Simulation summary

BEEF-vdW run on Ti3CuRh2 (P4/mmm) finished: DOS near E_F (about ±0.4 eV) = 1.228 states/eV per atom
BEEF-vdW run on Ni-Ag compound Ni4Ag (C2/m, #12) finished: DOS near E_F (about ±0.4 eV) = 1.394 states/eV per atom, spin polarization P close to the Fermi level = -68.57 %, maximum local spin moment = 0.684 μ_B
vdW-DF-cx run on La2Y2PSbBi2 (P2/m, #10) finished: DOS near E_F (about ±0.4 eV) = 0.213 states/eV per atom
TM run on niobium rhodium tin antimonide Nb4Rh4Sn3Sb (P-43m, #215), +0.5% (111) biaxial strain finished: DOS near E_F (about ±0.4 eV) = 0.884 states/eV per atom